First-principles data

Compound  Case  Method  Remark  Harmonic wavenumber [cm-1]
(101) surface of α-cristobalite SiO2 with 4.9 Q³ silanols/nm²  band of the Si-O stretch of O bonded to B and Si (mixed with the bend of OH bonded to Si; motion of the slab's own bonds; one mode per cell) at the reacting site after the step O-H* + BCl3 → O-BCl2* + HCl, cell area 1.6 nm²  rev-vdW-DF2  such values missed their lab check in r2SCAN+rVV10; the product may have lower forms  870